Q: What does rSCAN give for Ta2Nb3VN6 (space group P3m1) (+3% uniaxial strain along [1-100])?
A: The E_strained − E_unstrained is 15.63 meV/atom and the applied uniaxial stress (σ > 0 for tension) is 16.03 GPa.